Computed values

unsupported 6-cation-layer (001) slab cleaved from ferroelectric o-HfO2 (Pca21), polar axis c, with 2 × (OH⁻ added on the positive face and H⁺ added on the negative face) per 26 Å² cell, faces named by its polarization as cut by r2SCAN+rVV10 (remark: not checked against measurements; the film left that phase as it relaxed, and what it became depends on the search; rough, as the bare film leaves this phase) => energy change from the bare film (per pair of charges put on the faces, taking up H2O, negative if favorable) -2.292 eV
cubic ZrO2 (111) slab model (space group P-43m, 5 cation layers, no substrate), after adsorption of 2 H2O per 45 Å² on each of the two surfaces by LDA on r2SCAN+rVV10 geometries (remark: the same calculation in r2SCAN+rVV10 missed its lab check; the film left that phase as it relaxed, and what it became depends on the search; the bare film was held to its symmetry) => energy change from the bare film (per H2O taken up, negative if favorable) -1.567 eV